DFT results

α-cristobalite SiO2(101) with a surface F concentration of 4.9 × 10¹⁴ atoms/cm², etch step (*O)2SiF2 + HF(g) + HF(g) → (*O)SiF3 + *OH + HF(g) (HF breaking the Si-O back bond, with a second HF as the proton's relay; once the site has reacted with 1 HF), 1.63 nm² surface cell by HSE06-D3(BJ)//r2SCAN+rVV10 (remark: not checked against measurements; a better way to the gas may need less) → desorption energy of the gas-phase product 0.22 eV